1. oxygen substituting for nitrogen at the 180-degree domain wall on (11-20) in wurtzite GaN, armchair inversion domain boundary, supercell charge +1, wall cross-section 114 Å² per defect, wall advancing without bending: r2SCAN+rVV10 (remark: not checked against measurements; uncorrected for its images' field, which can attract the wall) activation energy for the domain wall to step through the defect (easier direction) 2.112 eV, ΔE‡ of the domain-wall step through the defect, harder direction 2.112 eV, overall migration barrier of the domain wall past the defect in the easier direction 2.431 eV, maximum cumulative energy rise as the domain wall passes the defect, harder direction 2.431 eV